AlN [P6_3mc, #186], ordered alloy with O on 1 of 8 N sites, Al8N7O on the wurtzite lattice, uncharged Cm cell, pure shear on (10-10) toward [-12-10], all other stresses held at zero / RPBE (remark: the structure may change to another form before the highest stress; may be of another magnetic state; the cell distorts with no load, and only one orientation of that was followed) / τ_true at shear strain γ = 24.1%: 15.9 GPa / τ_true at shear strain γ = 25.8%: 15.7 GPa / τ_true at shear strain γ = 27.6%: 14.7 GPa
TiSi2 [P6222], C40 structure, in shear on (11-21) along [-12-1-3], other stresses relaxed / PBEsol / τ_true at shear strain γ = 21%: 15.4 GPa / τ_true at shear strain γ = 24.5%: 16.5 GPa / τ_true at shear strain γ = 26.8%: 16.7 GPa / τ_true at shear strain γ = 28%: 16.7 GPa / τ_true at shear strain γ = 29.8%: 16.3 GPa / τ_true at shear strain γ = 31.5%: 15.5 GPa
Ru2Al3 [I4/mmm], Os2Al3-type structure, in shear on (010) along [100], other stresses relaxed / r2SCAN (remark: past the first instability in r2SCAN) / τ_true at shear strain γ = 24.5%: 25.4 GPa / τ_true at shear strain γ = 28%: 27.2 GPa / τ_true at shear strain γ = 31.5%: 28.2 GPa / τ_true at shear strain γ = 32.4%: 28.3 GPa / τ_true at shear strain γ = 33.2%: 28.3 GPa / τ_true at shear strain γ = 34.1%: 27.9 GPa
CuI [F-43m, #216], under (111)[11-2] shear, all other stress components relaxed / PBEsol / τ_true at shear strain γ = 1.4%: 0.17 GPa / τ_true at shear strain γ = 3.5%: 0.41 GPa / τ_true at shear strain γ = 7%: 0.77 GPa / τ_true at shear strain γ = 10.5%: 1.09 GPa / τ_true at shear strain γ = 14%: 1.37 GPa / τ_true at shear strain γ = 17.5%: 1.61 GPa
ZnO [P6_3mc, #186], wurtzite-type, shear along [1-100] on (0001) superimposed on a constant 4 GPa hydrostatic pressure, other stresses relaxed, stress and strain excluding the hydrostatic preload / RPBE / τ_true at shear strain γ = 36.8%: 7.28 GPa / τ_true at shear strain γ = 38.5%: 6.43 GPa
TaAl3 [I4/mmm, #139], D022 structure, shear on the (001) plane in the [110] direction, remaining stresses relaxed to zero / RPBE / τ_true at shear strain γ = 1.4%: 1.39 GPa / τ_true at shear strain γ = 3.5%: 3.46 GPa / τ_true at shear strain γ = 7%: 6.78 GPa / τ_true at shear strain γ = 10.5%: 9.81 GPa / τ_true at shear strain γ = 14%: 12.4 GPa / τ_true at shear strain γ = 17.5%: 13.9 GPa
GaSb [F-43m, #216], under (110)[001] shear, all other stress components relaxed / PBEsol / τ_true at shear strain γ = 1.4%: 0.56 GPa / τ_true at shear strain γ = 3.5%: 1.38 GPa / τ_true at shear strain γ = 7%: 2.71 GPa / τ_true at shear strain γ = 10.5%: 3.96 GPa / τ_true at shear strain γ = 14%: 5.07 GPa / τ_true at shear strain γ = 17.5%: 6.20 GPa
GaP [F-43m, #216], under (111)[11-2] shear, all other stress components relaxed / RPBE / τ_true at shear strain γ = 42%: 6.95 GPa / τ_true at shear strain γ = 45.5%: 6.81 GPa